Simulation summary

cleavage of chain-like *C6 into *CCCC and *C2 on the (211) facet of Rh, chain-C6: a chain of bare carbon atoms | rev-vdW-DF2 (remark: this method missed its lab check) | activation barrier from the adsorbed reactant 0.94 eV
HCOOH* → COOH* + H* on Cp-precovered Mo(110) (2.3 Cp/nm²), slab cell with a surface area of 1.75 nm² | optB88-vdW//rev-vdW-DF2 (remark: the same calculation in rev-vdW-DF2 missed its lab check on clean surfaces' barriers) | activation barrier from the adsorbed reactant 0.35 eV | reverse activation barrier from the separately adsorbed products 0.90 eV
dissociation of adsorbed N$_2$H$_4$ into adsorbed NH$_2$NH and H on NH-precovered Ru(0001) (9.8 NH per nm²), slab cell with a surface area of 1.02 nm² | rev-vdW-DF2 (remark: this method missed its lab check on clean surfaces' barriers; the layer rearranges into a higher form than its reference, and a lower one may exist) | activation barrier from the adsorbed reactant 1.11 eV | reverse activation barrier from the separately adsorbed products 0.67 eV | energy of the transition state relative to the gas-phase reactant 0.37 eV | energy of the transition state less that on the clean surface, both relative to the gas 1.24 eV
SiFN(CH$_3$)$_2$(ads) → N(CH$_3$)$_2$(ads) + SiF(ads) on mixed-terminated (Co/Si) CoSi(100) | optB88-vdW//rev-vdW-DF2 (remark: the same calculation in rev-vdW-DF2 missed its lab check) | activation barrier from the adsorbed reactant 1.00 eV
the reaction SiClF* → SiF* + Cl* on Si-terminated PtSi(011) (axes b < a < c) | rev-vdW-DF2 (remark: this method missed its lab check) | activation barrier from the adsorbed reactant 0.43 eV
reaction N2* → 2 N* on Mo/N-terminated β-Mo2N(001) | optB88-vdW//rev-vdW-DF2 (remark: the same calculation in rev-vdW-DF2 missed its lab check; the barrier may be too low, as DFT didn't follow the whole path) | activation barrier from the adsorbed reactant 1.39 eV | energy of the transition state relative to the gas-phase reactant 0.02 eV
*SiHF → *SiH + *F on the Ni/Si-terminated NiSi(111) facet | rev-vdW-DF2 (remark: this method missed its lab check; the surface itself rearranges) | activation barrier from the adsorbed reactant 0.36 eV
SiClF(ads) → SiF(ads) + Cl(ads) on Si-terminated CoSi$_2$(111) | r2SCAN+rVV10//rev-vdW-DF2 (remark: the same calculation in rev-vdW-DF2 missed its lab check) | activation barrier from the adsorbed reactant 0.90 eV
cleavage of chlorine from surface-bound SiBrCl$_2$, with SiBrCl and Cl both staying adsorbed, on tetragonal WSi$_2$(112) terminated by silicon | optB88-vdW//rev-vdW-DF2 (remark: the same calculation in rev-vdW-DF2 missed its lab check) | activation barrier from the adsorbed reactant 0.30 eV
loss of one I atom from adsorbed TiI$_2$ to the surface, forming TiI* and I*, on Si-terminated TiSi$_2$ (C54) (111) | rev-vdW-DF2 (remark: this method missed its lab check) | activation barrier from the adsorbed reactant 0.24 eV
the reaction CH3CHCH2* → CH3CCH2* + H* on Ni-terminated δ-Ni2Si(100) (axes b < a < c) | rev-vdW-DF2 (remark: this method missed its lab check) | activation barrier from the adsorbed reactant 0.99 eV | energy of the transition state relative to the gas-phase reactant -0.39 eV
AlCl3I* → AlCl3* + I* on the Al-terminated Al3Ta(110) surface | rev-vdW-DF2 (remark: this method missed its lab check) | activation barrier from the adsorbed reactant 0.53 eV